Calculated properties

## tetragonal Ge1 Li2 S4 Sn1 (I4̄2m, No. 121)
G0W0@r2SCAN (with r2SCAN's spin-orbit coupling added) results
calculated direct bandgap Eg,dir (G0W0 with SOC): 2.59 eV
lowest direct bandgap relative to the fundamental bandgap (one-shot GW with spin-orbit interaction): 0.07 eV

## orthorhombic As2 I1 O4 Y1 (Amm2, No. 38)
G0W0@r2SCAN (with r2SCAN's spin-orbit coupling added) results
calculated direct bandgap Eg,dir (G0W0 with SOC): 3.51 eV
lowest direct bandgap relative to the fundamental bandgap (one-shot GW with spin-orbit interaction): 0.05 eV

## Cs2Sn2O3 (Pm-3m)
G0W0@r2SCAN (with r2SCAN's spin-orbit coupling added) results
calculated direct bandgap Eg,dir (G0W0 with SOC): 3.33 eV
lowest direct bandgap relative to the fundamental bandgap (one-shot GW with spin-orbit interaction): 0.00 eV

## AgSiAs (R3m)
G0W0@r2SCAN (with r2SCAN's spin-orbit coupling added) results
calculated direct bandgap Eg,dir (G0W0 with SOC): 1.92 eV
lowest direct bandgap relative to the fundamental bandgap (one-shot GW with spin-orbit interaction): 0.64 eV

## rhombohedral As1 Cd1 I2 La1 (R3m, No. 160)
G0W0@r2SCAN (with r2SCAN's spin-orbit coupling added) results
calculated direct bandgap Eg,dir (G0W0 with SOC): 2.42 eV
lowest direct bandgap relative to the fundamental bandgap (one-shot GW with spin-orbit interaction): 0.63 eV

## BeAl2Se4 (Fd-3m)
G0W0@r2SCAN (with r2SCAN's spin-orbit coupling added) results
calculated direct bandgap Eg,dir (G0W0 with SOC): 2.73 eV
lowest direct bandgap relative to the fundamental bandgap (one-shot GW with spin-orbit interaction): 0.00 eV

## Ba2SiTe4 (P21/m)
G0W0@r2SCAN (with r2SCAN's spin-orbit coupling added) results
calculated direct bandgap Eg,dir (G0W0 with SOC): 2.22 eV
lowest direct bandgap relative to the fundamental bandgap (one-shot GW with spin-orbit interaction): 0.05 eV

## orthorhombic Ac1 I1 O4 Sb2 (Amm2, No. 38)
G0W0@r2SCAN (with r2SCAN's spin-orbit coupling added) results
calculated direct bandgap Eg,dir (G0W0 with SOC): 3.42 eV
lowest direct bandgap relative to the fundamental bandgap (one-shot GW with spin-orbit interaction): 0.70 eV

## trigonal Cd1 Cl2 Ga2 Ge2 Te2 (P3̄m1, No. 164)
G0W0@r2SCAN (with r2SCAN's spin-orbit coupling added) results
calculated direct bandgap Eg,dir (G0W0 with SOC): 1.58 eV
lowest direct bandgap relative to the fundamental bandgap (one-shot GW with spin-orbit interaction): 0.00 eV

## monoclinic O5 S1 Te1 (Cc, No. 9)
G0W0@r2SCAN (with r2SCAN's spin-orbit coupling added) results
calculated direct bandgap Eg,dir (G0W0 with SOC): 5.96 eV
lowest direct bandgap relative to the fundamental bandgap (one-shot GW with spin-orbit interaction): 0.09 eV

## rhombohedral C1 Ca1 N2 (R3̄m, No. 166)
G0W0@r2SCAN results
calculated direct bandgap Eg,dir (G0W0 with SOC): 6.67 eV
lowest direct bandgap relative to the fundamental bandgap (one-shot GW with spin-orbit interaction): 0.70 eV

## hexagonal Ba2 H1 N1 (P6₃/mmc, No. 194)
G0W0@r2SCAN (with r2SCAN's spin-orbit coupling added) results
calculated direct bandgap Eg,dir (G0W0 with SOC): 2.65 eV
lowest direct bandgap relative to the fundamental bandgap (one-shot GW with spin-orbit interaction): 0.02 eV

## tetragonal Ga1 O4 P1 (I4̄, No. 82)
G0W0@r2SCAN (with r2SCAN's spin-orbit coupling added) results
calculated direct bandgap Eg,dir (G0W0 with SOC): 8.90 eV
lowest direct bandgap relative to the fundamental bandgap (one-shot GW with spin-orbit interaction): 0.29 eV

## rhombohedral Ca1 F6 Sn1 (R3̄, No. 148)
G0W0@r2SCAN (with r2SCAN's spin-orbit coupling added) results
calculated direct bandgap Eg,dir (G0W0 with SOC): 10.69 eV
lowest direct bandgap relative to the fundamental bandgap (one-shot GW with spin-orbit interaction): 0.03 eV

## monoclinic As1 H2 K1 (P2₁/m, No. 11)
G0W0@r2SCAN (with r2SCAN's spin-orbit coupling added) results
calculated direct bandgap Eg,dir (G0W0 with SOC): 4.08 eV
lowest direct bandgap relative to the fundamental bandgap (one-shot GW with spin-orbit interaction): 0.00 eV

## r-BN
G0W0@r2SCAN (without spin-orbit coupling, for such light atoms) results
calculated direct bandgap Eg,dir (G0W0 with SOC): 6.99 eV
lowest direct bandgap relative to the fundamental bandgap (one-shot GW with spin-orbit interaction): 0.57 eV

## SbSCl (Pna21)
G0W0@r2SCAN (with r2SCAN's spin-orbit coupling added) results
calculated direct bandgap Eg,dir (G0W0 with SOC): 2.80 eV
lowest direct bandgap relative to the fundamental bandgap (one-shot GW with spin-orbit interaction): 0.17 eV

## TlReO4 (I41/a)
G0W0@r2SCAN (with r2SCAN's spin-orbit coupling added) results
calculated direct bandgap Eg,dir (G0W0 with SOC): 5.40 eV
lowest direct bandgap relative to the fundamental bandgap (one-shot GW with spin-orbit interaction): 0.05 eV

## monoclinic O4 W1 Zn1 (P2/c, No. 13)
G0W0@r2SCAN (with r2SCAN's spin-orbit coupling added) results
calculated direct bandgap Eg,dir (G0W0 with SOC): 4.51 eV
lowest direct bandgap relative to the fundamental bandgap (one-shot GW with spin-orbit interaction): 0.00 eV

## MgIn2SnP4 (Pmn21)
G0W0@r2SCAN (with r2SCAN's spin-orbit coupling added) results
calculated direct bandgap Eg,dir (G0W0 with SOC): 1.98 eV
lowest direct bandgap relative to the fundamental bandgap (one-shot GW with spin-orbit interaction): 0.00 eV

## trigonal Cd1 K1 Li1 Te2 (P3m1, No. 156)
G0W0@r2SCAN (with r2SCAN's spin-orbit coupling added) results
calculated direct bandgap Eg,dir (G0W0 with SOC): 2.17 eV
lowest direct bandgap relative to the fundamental bandgap (one-shot GW with spin-orbit interaction): 0.00 eV

## tetragonal Br1 Cd1 F1 (P4/nmm, No. 129)
G0W0@r2SCAN (with r2SCAN's spin-orbit coupling added) results
calculated direct bandgap Eg,dir (G0W0 with SOC): 3.99 eV
lowest direct bandgap relative to the fundamental bandgap (one-shot GW with spin-orbit interaction): 0.22 eV

## monoclinic Cl2 Se1 Zn2 (C2, No. 5)
G0W0@r2SCAN (with r2SCAN's spin-orbit coupling added) results
calculated direct bandgap Eg,dir (G0W0 with SOC): 4.44 eV
lowest direct bandgap relative to the fundamental bandgap (one-shot GW with spin-orbit interaction): 0.00 eV

## Hg2SiF6 (R3m)
G0W0@r2SCAN (with r2SCAN's spin-orbit coupling added) results
calculated direct bandgap Eg,dir (G0W0 with SOC): 4.66 eV
lowest direct bandgap relative to the fundamental bandgap (one-shot GW with spin-orbit interaction): 0.36 eV

## ZnBeBr4 (I222)
G0W0@r2SCAN (with r2SCAN's spin-orbit coupling added) results
calculated direct bandgap Eg,dir (G0W0 with SOC): 6.57 eV
lowest direct bandgap relative to the fundamental bandgap (one-shot GW with spin-orbit interaction): 0.00 eV

## ScSiTe3 (R-3)
G0W0@r2SCAN (with r2SCAN's spin-orbit coupling added) results
calculated direct bandgap Eg,dir (G0W0 with SOC): 1.96 eV
lowest direct bandgap relative to the fundamental bandgap (one-shot GW with spin-orbit interaction): 0.51 eV

## Mg2TiGeO6 (R3)
G0W0@r2SCAN (with r2SCAN's spin-orbit coupling added) results
calculated direct bandgap Eg,dir (G0W0 with SOC): 5.91 eV
lowest direct bandgap relative to the fundamental bandgap (one-shot GW with spin-orbit interaction): 0.06 eV

## rhombohedral K1 Te2 Y1 (R3̄m, No. 166)
G0W0@r2SCAN (with r2SCAN's spin-orbit coupling added) results
calculated direct bandgap Eg,dir (G0W0 with SOC): 3.36 eV
lowest direct bandgap relative to the fundamental bandgap (one-shot GW with spin-orbit interaction): 1.01 eV

## rhombohedral F3 Sn1 (R3̄, No. 148)
G0W0@r2SCAN (with r2SCAN's spin-orbit coupling added) results
calculated direct bandgap Eg,dir (G0W0 with SOC): 6.35 eV
lowest direct bandgap relative to the fundamental bandgap (one-shot GW with spin-orbit interaction): 0.25 eV

## hexagonal Ca1 Cs1 I3 (P6₃/mmc, No. 194)
G0W0@r2SCAN (with r2SCAN's spin-orbit coupling added) results
calculated direct bandgap Eg,dir (G0W0 with SOC): 5.81 eV
lowest direct bandgap relative to the fundamental bandgap (one-shot GW with spin-orbit interaction): 0.00 eV

## monoclinic Bi1 O2 Tl1 (C2/c, No. 15)
G0W0@r2SCAN (with r2SCAN's spin-orbit coupling added) results
calculated direct bandgap Eg,dir (G0W0 with SOC): 3.03 eV
lowest direct bandgap relative to the fundamental bandgap (one-shot GW with spin-orbit interaction): 0.91 eV

## tetragonal Au1 Cs1 O1 (I4/mmm, No. 139)
G0W0@r2SCAN (with r2SCAN's spin-orbit coupling added) results
calculated direct bandgap Eg,dir (G0W0 with SOC): 2.98 eV
lowest direct bandgap relative to the fundamental bandgap (one-shot GW with spin-orbit interaction): 0.01 eV